Computed values

Formula  System  Functional  Remark  Result
γ-InSe in space group R3m with Br on 2% of its Se sites, N(Br) = 3.4×10²⁰ cm⁻³  bulk layered crystal, charge-neutral dopants in a periodic supercell, site adjacent to 3 In (upper half of its layer in z), lattice of the undoped host from r2SCAN+rVV10, local symmetry 3m, spin-orbit omitted  TASK on r²SCAN+rVV10 geometries  the same calculation in HSE06 missed its lab check; another form is close in energy, and other methods may prefer it  calculated change in Eg with doping (host-like valence edge to host-like conduction edge) -0.022 eV
a-GaZnO (Ga:Zn = 1:1)  Zn atom (bonded to 4 O; 2.92 Å from the defect) at an O vacancy holding two H (charge +2; as one H on metal and a hydroxyl; the missing O was bonded to 1 Ga and 2 Zn; nearest metals Ga at 1.7 Å, Zn at 2.1 Å, Zn at 2.1 Å, Zn at 2.9 Å and Zn at 3.8 Å)  r²SCAN  such values missed their lab check; a learned potential made the glass  ⁶⁷Zn C_Q 27.1 MHz; EFG asymmetry parameter η 0.43